initially bare Si(100), with buckled dimers (p(2×2)), after adsorbing 3.4 S per nm², reaction H2S(g) → S(surface) + H2(g), 1.18 nm² cell
functional: HSE06//r2SCAN+rVV10
remark: r2SCAN+rVV10 missed its lab check on metals; a rebuilt layer, which a real surface needn't reach
cumulative average reaction energy up to this coverage, starting from zero: -1.35 eV